First-principles data

At the r2SCAN ΔSCF level, the O atom (of those within 4 Å) whose 1s level changes most at interstitial H (charge -1) in low-density a-InGaZnO4 (ρ = 5.53 g/cm³) (remark: not checked against measurements; a learned potential made the glass; some sites include a lasting rearrangement of the glass; most sites probably have a lower form) shows a 1σ of the O 1s CLS (N = 32 sites) of 0.33 eV.
According to r2SCAN ΔSCF, the O atom (of those within 4 Å) whose 1s level changes most at an O vacancy holding one H (charge +1) in amorphous In-Zn mixed oxide with a molar In-to-Zn ratio of 2:1 (remark: not checked against measurements; a learned potential made the glass; some sites aren't minima in HSE06; some sites include a lasting rearrangement of the glass) has a 1σ of the O 1s CLS (N = 24 sites) of 0.36 eV.
According to HSE06 ΔSCF on r2SCAN geometries, the O atom (of those within 4 Å) whose 1s level changes most at an O vacancy holding one H (charge -1; with two electrons trapped on metals) in non-crystalline In–Ga–Zn oxide with [In]:[Ga]:[Zn] = 5:1:3 (remark: not checked against measurements; a learned potential made the glass; most sites may ionize in a larger cell; most sites are probably less stable than at charge +1) has a 1σ of the O 1s CLS (N = 18 sites) of 0.42 eV.
According to LAK ΔSCF on r2SCAN geometries, the O atom (of those within 4 Å) whose 1s level changes most at an O vacancy (charge +2) in non-crystalline In–Ga–Zn oxide with [In]:[Ga]:[Zn] = 1:3:2 (remark: not checked against measurements; a learned potential made the glass; some sites include a lasting rearrangement of the glass) has a 1σ of the O 1s CLS (N = 33 sites) of 0.44 eV.
According to r2SCAN ΔSCF, a hydroxyl's O at interstitial H (charge -1; with two electrons trapped on metals) in non-crystalline In–Ga–Zn oxide with [In]:[Ga]:[Zn] = 2:1:2 (remark: a learned potential made the glass; most sites may ionize in a larger cell; some sites aren't minima in HSE06; most sites include a lasting rearrangement of the glass; most sites are probably less stable than at charge +1) has a 1σ of the O 1s CLS (N = 30 sites) of 0.44 eV.
At the r2SCAN ΔSCF level, a hydroxyl's O at an O vacancy holding two H (charge +2) in non-crystalline In–Ga–Zn oxide with [In]:[Ga]:[Zn] = 3:2:1 (remark: a learned potential made the glass) shows a 1σ of the O 1s CLS (N = 8 sites) of 0.33 eV.